Simulation summary

Au3Ag2Sn2 (No. 12) was studied in DFT-PBEsol, where its formation energy from the elements equals -0.07 eV per atom.
The (010) surface of ZrIr6Al5 (Cmmm) (18.8 Å film) was studied in DFT (LDA) (remark: doubtful: it includes the strain energy of another functional's geometry), where its specific surface energy equals 2.67 J m-2.
A Bi dopant on a Te site (BiTe) (next to 4 Ge and 2 Sn) in Sn3Ge3Se4Te2 (No. 8) (1/6 substitution) was studied in PET-MAD-S 1.6 (machine-learned potential), where its ΔE_sub equals 0.99 eV.
The (100) surface of BaMgAg2In (I-4m2) (6.8 Å film) was studied in DFT-HSE06, where its computed electronic band gap equals 0.00 eV.